DFT results

* pristine (100) surface of TiN, WF6 adsorbed, A = 1.16 nm² per cell: r2SCAN+rVV10 shortest distance from the molecule's W to the surface's N 2.05 Å, shortest distance from the molecule's F to the surface's Ti 2.03 Å, adsorption-induced elongation of the molecule's longest-stretched W-F bond 13 %, Q$_{Bader}$(adsorbate) -1.38 e